Calculated properties

Tl3SbCl6 (P21/c)
functional: r²SCAN+rVV10
heat of formation: -1.16 eV per atom